Computed values

non-crystalline In–Ga–Zn oxide with [In]:[Ga]:[Zn] = 2:2:1, O atom (bonded to 1 In and 2 Ga; 3.40 Å from the defect) at interstitial H (charge -1; as H on metal; nearest metals In at 1.9 Å, In at 2.0 Å, In at 2.8 Å, In at 3.1 Å and In at 3.4 Å) by r2SCAN (remark: such values missed their lab check; a learned potential made the glass; usually not the lowest form at this charge) -> NQCC C_Q for ¹⁷O 4.95 MHz, quadrupolar asymmetry parameter η$_Q$ 0.19
amorphous Ga-Zn oxide (Ga:Zn = 1:2), O atom (bonded to 1 Ga and 2 Zn; 3.24 Å from the defect) at interstitial H (charge -1; as H on metal; nearest metals Zn at 1.6 Å, Zn at 1.8 Å, Zn at 2.8 Å, Zn at 3.2 Å and Ga at 3.3 Å) by HSE06 on r2SCAN geometries (remark: such values missed their lab check; a learned potential made the glass; usually not the lowest form at this charge; includes a lasting rearrangement of the glass) -> NQCC C_Q for ¹⁷O 4.47 MHz
non-crystalline In–Ga–Zn oxide with [In]:[Ga]:[Zn] = 1:1:4, O atom (bonded to 4 Zn; 3.13 Å from the defect) at an O vacancy (charge 0; the missing O was bonded to 4 Zn; nearest metals Zn at 1.5 Å, Zn at 1.8 Å, Zn at 1.9 Å, Zn at 3.2 Å and Zn at 3.3 Å) by LAK on r2SCAN geometries (remark: such values missed their lab check; a learned potential made the glass) -> NQCC C_Q for ¹⁷O -2.29 MHz
amorphous InGaZnO$_4$, O atom (bonded to 1 In, 1 Ga and 2 Zn; 2.48 Å from the defect) at interstitial H (charge -1; as H on metal; nearest metals Zn at 1.7 Å, In at 1.8 Å, Zn at 2.8 Å, In at 2.8 Å and Ga at 2.9 Å) by LAK on r2SCAN geometries (remark: such values missed their lab check; a learned potential made the glass; usually not the lowest form at this charge; the sign means little, as η is near 1) -> NQCC C_Q for ¹⁷O -3.02 MHz
amorphous In-Ga-Zn oxide (In:Ga:Zn = 4:2:3), O atom (bonded to 3 In; 2.51 Å from the defect) at an O vacancy (charge +2; the missing O was bonded to 4 In; nearest metals In at 2.3 Å, In at 2.3 Å, In at 2.6 Å, In at 2.6 Å and In at 3.3 Å) by r2SCAN (remark: such values missed their lab check; a learned potential made the glass) -> NQCC C_Q for ¹⁷O 6.28 MHz, quadrupolar asymmetry parameter η$_Q$ 0.20
amorphous In-Ga-Zn oxide (In:Ga:Zn = 1:3:6), O atom (bonded to 4 Zn at 1.93 to 2.13 Å), defect-free, quenched sample 2 by LAK on r2SCAN geometries (remark: such values missed their lab check; a learned potential made the glass) -> NQCC C_Q for ¹⁷O 2.47 MHz
non-crystalline In–Ga–Zn oxide with [In]:[Ga]:[Zn] = 1:4:1, O atom (bonded to 2 Ga and 1 Zn; to 3 Ga and 1 Zn without the defect; 3.44 Å from the defect) at interstitial H (charge -1; as a hydroxyl; nearest metals Ga at 2.4 Å, Ga at 2.5 Å, In at 2.6 Å, Ga at 2.7 Å and In at 2.9 Å) by r2SCAN (remark: such values missed their lab check; a learned potential made the glass; metals trap two of the electrons, and in HSE06 such forms are almost never as stable as charge +1; includes a lasting rearrangement of the glass) -> NQCC C_Q for ¹⁷O 5.33 MHz, quadrupolar asymmetry parameter η$_Q$ 0.52
non-crystalline In–Ga–Zn oxide with [In]:[Ga]:[Zn] = 3:2:1, O atom (bonded to 3 In; 2.67 Å from the defect) at interstitial H (charge -1; as a hydroxyl; nearest metals Zn at 2.6 Å, Ga at 2.6 Å, In at 2.8 Å, Ga at 2.9 Å and Zn at 3.3 Å) by HSE06 on r2SCAN geometries (remark: such values missed their lab check; a learned potential made the glass; metals trap two of the electrons, and in HSE06 such forms are almost never as stable as charge +1; includes a lasting rearrangement of the glass) -> NQCC C_Q for ¹⁷O 5.85 MHz
non-crystalline In–Ga–Zn oxide with [In]:[Ga]:[Zn] = 1:3:2, O atom (bonded to 1 In, 1 Ga and 2 Zn; to 1 In, 1 Ga and 1 Zn without the defect; 3.08 Å from the defect) at an O vacancy (charge 0; the missing O was bonded to 1 In and 2 Ga; nearest metals Ga at 1.5 Å, Ga at 1.6 Å, In at 2.7 Å, Zn at 3.3 Å and In at 3.5 Å) by HSE06 on r2SCAN geometries (remark: such values missed their lab check; a learned potential made the glass) -> NQCC C_Q for ¹⁷O -3.04 MHz
a-InGaO (In:Ga = 1:5), O atom (bonded to 3 Ga at 1.84 to 1.93 Å), sample 2, generated by quenching, no defect introduced by LAK on r2SCAN geometries (remark: such values missed their lab check; a learned potential made the glass) -> NQCC C_Q for ¹⁷O 5.64 MHz
amorphous In$_2$O$_3$, O atom (bonded to 4 In; 2.87 Å from the defect) at an O vacancy holding two H (charge 0; as two H on metals; the missing O was bonded to 4 In; nearest metals In at 2.0 Å, In at 2.1 Å, In at 2.9 Å, In at 3.2 Å and In at 3.6 Å) by LAK on r2SCAN geometries (remark: such values missed their lab check; a learned potential made the glass; the structure isn't a minimum in HSE06) -> NQCC C_Q for ¹⁷O 1.94 MHz
non-crystalline In–Ga–Zn oxide with [In]:[Ga]:[Zn] = 5:1:6, O atom (bonded to 2 In and 2 Zn; 3.49 Å from the defect) at an O vacancy (charge +2; the missing O was bonded to 3 In; nearest metals In at 2.3 Å, In at 2.5 Å, In at 3.0 Å, In at 3.2 Å and In at 3.3 Å) by r2SCAN (remark: such values missed their lab check; a learned potential made the glass; includes a lasting rearrangement of the glass) -> NQCC C_Q for ¹⁷O -1.67 MHz, quadrupolar asymmetry parameter η$_Q$ 0.54
a-InZnO (In:Zn = 1:1), O atom (bonded to 4 In; 3.04 Å from the defect) at an O vacancy (charge +2; the missing O was bonded to 3 In and 2 Zn; nearest metals In at 2.0 Å, In at 2.4 Å, Zn at 2.5 Å, Zn at 2.7 Å and In at 2.7 Å) by LAK on r2SCAN geometries (remark: such values missed their lab check; a learned potential made the glass) -> NQCC C_Q for ¹⁷O 1.63 MHz
non-crystalline In–Ga–Zn oxide with [In]:[Ga]:[Zn] = 2:1:1, O atom (bonded to 2 In, 1 Ga and 1 Zn; 3.68 Å from the defect) at an O vacancy holding one H (charge +1; as H on metal; the missing O was bonded to 1 In, 1 Ga and 2 Zn; nearest metals In at 1.9 Å, Zn at 2.0 Å, Zn at 2.1 Å, Ga at 2.2 Å and Ga at 3.6 Å) by r2SCAN (remark: such values missed their lab check; a learned potential made the glass) -> NQCC C_Q for ¹⁷O -0.59 MHz, quadrupolar asymmetry parameter η$_Q$ 0.67
non-crystalline In–Ga–Zn oxide with [In]:[Ga]:[Zn] = 1:1:2, O atom (bonded to 2 Ga and 1 Zn at 1.84 to 2.01 Å), sample 4, generated by quenching, no defect introduced by r2SCAN with semicore states (remark: such values missed their lab check; a learned potential made the glass) -> NQCC C_Q for ¹⁷O 3.84 MHz
amorphous In-Ga-Zn oxide (In:Ga:Zn = 10:1:1), O atom (bonded to 4 In; 3.11 Å from the defect) at an O vacancy (charge 0; the missing O was bonded to 4 In; nearest metals In at 1.7 Å, In at 2.3 Å, In at 2.6 Å, In at 2.7 Å and Ga at 3.4 Å) by r2SCAN (remark: such values missed their lab check; a learned potential made the glass; it may ionize in a larger cell) -> NQCC C_Q for ¹⁷O 3.41 MHz, quadrupolar asymmetry parameter η$_Q$ 0.86
non-crystalline In–Ga–Zn oxide with [In]:[Ga]:[Zn] = 4:1:1, O atom (bonded to 4 In; 2.56 Å from the defect) at interstitial H (charge -1; as H on metal; nearest metals In at 1.8 Å, In at 1.9 Å, Zn at 3.1 Å, In at 3.3 Å and Ga at 3.3 Å) by r2SCAN (remark: such values missed their lab check; a learned potential made the glass; usually not the lowest form at this charge) -> NQCC C_Q for ¹⁷O -2.52 MHz, quadrupolar asymmetry parameter η$_Q$ 0.69
amorphous Ga2O3, O atom (bonded to 4 Ga; 3.21 Å from the defect) at an O vacancy holding one H (charge +1; as H on metal; the missing O was bonded to 4 Ga; nearest metals Ga at 1.8 Å, Ga at 2.1 Å, Ga at 2.2 Å, Ga at 2.3 Å and Ga at 3.4 Å) by LAK on r2SCAN geometries (remark: such values missed their lab check; a learned potential made the glass) -> NQCC C_Q for ¹⁷O -1.82 MHz
non-crystalline In–Ga–Zn oxide with [In]:[Ga]:[Zn] = 1:2:1, O atom (bonded to 1 In and 2 Ga; 2.42 Å from the defect) at interstitial H (charge -1; as H on metal; nearest metals Zn at 1.6 Å, In at 2.2 Å, Ga at 2.2 Å, Ga at 3.3 Å and Zn at 3.6 Å) by HSE06 on r2SCAN geometries (remark: such values missed their lab check; a learned potential made the glass; usually not the lowest form at this charge; includes a lasting rearrangement of the glass) -> NQCC C_Q for ¹⁷O 4.46 MHz
a-InZnO (In:Zn = 1:5), O atom (bonded to 4 Zn at 1.90 to 2.01 Å), sample 1, generated by quenching, no defect introduced by r2SCAN (remark: such values missed their lab check; a learned potential made the glass) -> NQCC C_Q for ¹⁷O -1.17 MHz, quadrupolar asymmetry parameter η$_Q$ 0.88
a-GaZnO (Ga:Zn = 5:1), O atom (bonded to 2 Ga and 1 Zn at 1.85 to 2.04 Å), sample 1, generated by quenching, no defect introduced by r2SCAN (remark: such values missed their lab check; a learned potential made the glass) -> NQCC C_Q for ¹⁷O 5.09 MHz, quadrupolar asymmetry parameter η$_Q$ 0.75
a-InZnO (In:Zn = 1:2), O atom (bonded to 1 In and 3 Zn; 3.71 Å from the defect) at interstitial H (charge -1; as a hydroxyl; nearest metals Zn at 2.4 Å, In at 2.4 Å, In at 2.8 Å, Zn at 3.0 Å and In at 3.0 Å) by r2SCAN (remark: such values missed their lab check; a learned potential made the glass; it may ionize in a larger cell; metals trap two of the electrons, and in HSE06 such forms are almost never as stable as charge +1) -> NQCC C_Q for ¹⁷O 2.88 MHz, quadrupolar asymmetry parameter η$_Q$ 0.79
amorphous In-Ga oxide (In:Ga = 2:1), O atom (bonded to 2 In and 1 Ga at 1.84 to 2.24 Å), defect-free, quenched sample 1 by HSE06 on r2SCAN geometries (remark: such values missed their lab check; a learned potential made the glass) -> NQCC C_Q for ¹⁷O 4.61 MHz
a-InGaO (In:Ga = 1:1), O atom (bonded to 3 In and 1 Ga; 3.01 Å from the defect) at an O vacancy holding two H (charge 0; as two H on metals; the missing O was bonded to 1 In and 2 Ga; nearest metals Ga at 1.9 Å, Ga at 2.0 Å, In at 2.2 Å, In at 3.5 Å and Ga at 3.7 Å) by LAK on r2SCAN geometries (remark: such values missed their lab check; a learned potential made the glass; the sign means little, as η is near 1) -> NQCC C_Q for ¹⁷O -1.63 MHz
amorphous In-Ga-Zn oxide (In:Ga:Zn = 2:1:2), O atom (bonded to 3 In and 1 Ga at 1.97 to 2.60 Å), defect-free, quenched sample 3 by LAK on r2SCAN geometries (remark: such values missed their lab check; a learned potential made the glass) -> NQCC C_Q for ¹⁷O 3.52 MHz
a-InGaO (In:Ga = 1:2), O atom (bonded to 4 Ga; 3.38 Å from the defect) at interstitial H (charge -1; as H on metal; nearest metals Ga at 1.5 Å, Ga at 2.2 Å, Ga at 2.8 Å, Ga at 3.1 Å and Ga at 3.7 Å) by r2SCAN (remark: such values missed their lab check; a learned potential made the glass; usually not the lowest form at this charge; includes a lasting rearrangement of the glass) -> NQCC C_Q for ¹⁷O 2.94 MHz, quadrupolar asymmetry parameter η$_Q$ 0.55
non-crystalline In–Ga–Zn oxide with [In]:[Ga]:[Zn] = 3:1:2, O atom (bonded to 2 In, 1 Ga and 1 Zn; 2.93 Å from the defect) at an O vacancy (charge 0; the missing O was bonded to 1 In, 1 Ga and 2 Zn; nearest metals In at 1.4 Å, Zn at 1.8 Å, Zn at 2.6 Å, Ga at 3.0 Å and Ga at 3.6 Å) by LAK on r2SCAN geometries (remark: such values missed their lab check; a learned potential made the glass) -> NQCC C_Q for ¹⁷O 3.14 MHz
amorphous In-Ga-Zn oxide (In:Ga:Zn = 3:1:1), O atom (bonded to 2 In and 2 Zn; 2.83 Å from the defect) at interstitial H (charge -1; as H on metal; nearest metals In at 1.8 Å, Ga at 1.9 Å, In at 2.8 Å, In at 3.0 Å and In at 3.2 Å) by LAK on r2SCAN geometries (remark: such values missed their lab check; a learned potential made the glass; usually not the lowest form at this charge) -> NQCC C_Q for ¹⁷O 3.00 MHz
a-InZnO (In:Zn = 2:1), O atom (bonded to 2 In and 1 Zn; 2.90 Å from the defect) at an O vacancy holding one H (charge +1; as H on metal; the missing O was bonded to 4 In; nearest metals In at 2.1 Å, In at 2.2 Å, In at 2.6 Å, In at 3.0 Å and In at 3.5 Å) by LAK on r2SCAN geometries (remark: such values missed their lab check; a learned potential made the glass) -> NQCC C_Q for ¹⁷O 4.66 MHz
non-crystalline In–Ga–Zn oxide with [In]:[Ga]:[Zn] = 5:1:3, O atom (bonded to 3 In and 1 Zn; 3.17 Å from the defect) at an O vacancy holding two H (charge +2; as one H on metal and a hydroxyl; the missing O was bonded to 3 In and 1 Zn; nearest metals In at 2.0 Å, In at 2.5 Å, In at 2.6 Å, Zn at 2.6 Å and In at 3.6 Å) by HSE06 on r2SCAN geometries (remark: such values missed their lab check; a learned potential made the glass) -> NQCC C_Q for ¹⁷O 2.21 MHz